DFT results

According to r²SCAN+U, EuSnP (No. 129) has a mean spins with what they induce (Eu) of 6.91 μB. At the DFT (r2SCAN) level, MnSn₂Te₃ (No. 62) shows a mean spins with what they induce (Mn) of 4.9 μB. According to r²SCAN+U, ZrMoO₄ (No. 12) has a mean spins with what they induce (Mo) of 2 μB. According to r²SCAN+U, BaFeF₅ (No. 15) has a mean spins with what they induce (Fe) of 5 μB. According to DFT (r2SCAN), TiVC2 (P63/mmc) has a mean spins with what they induce (V) of 0.62 μB. At the r²SCAN+rVV10 level, C₂₆H₂₄MnN₆O₂S₂ (No. 2) shows a mean spins with what they induce (Mn) of 5 μB. According to DFT (r2SCAN), WNi₄Pt (No. 216) has a mean spins with what they induce (Ni) of 0.28 μB. According to DFT (r2SCAN), Ra₂MgRuO₆ (No. 225) (remark: With all its spins parallel, the crystal lies 17 meV per spin above this order in r2SCAN, which is far more than in the model. So its spins don't follow the model, and none of these values can be relied on) has a mean spins with what they induce (Ru) of 1.89 μB. According to r²SCAN+U, KFeP₂O₇ (No. 14) has a mean spins with what they induce (Fe) of 5 μB. At the r²SCAN+rVV10 level, K₂GdP₂S₇ (No. 5) shows a mean spins with what they induce (Gd) of 7 μB. According to r²SCAN+U, BaNi₃(CO₃)₄ (No. 155) (remark: Some of its fitted couplings may be false, so none of these values can be relied on) has a mean spins with what they induce (Ni) of 2 μB. At the DFT (r2SCAN) level, Cr₄RuIr₃ (No. 139) shows a mean spins with what they induce (Cr) of 2.24 μB. At the r²SCAN+U level, Eu(NH₃)₂Br₂ (No. 12) shows a mean spins with what they induce (Eu) of 6.99 μB. At the DFT (r2SCAN) level, LiAgBaF₆ (No. 149) shows a mean spins with what they induce (Ag) of 2 μB. At the r²SCAN+U level, Gd₂FeSbO₇ (No. 74) shows a mean spins with what they induce (Fe) of 5 μB. At the r²SCAN+U level, LiFe₂F₆ (No. 136) shows a mean spins with what they induce (Fe) of 4.5 μB.